Simulation summary

HfO8Zr3 in Amm2, -2% equibiaxial strain in (001) by r2SCAN meta-GGA → maximum distance from Zr to its first-shell neighbors 2.057 Å, strain along the (001) plane normal 0.958 %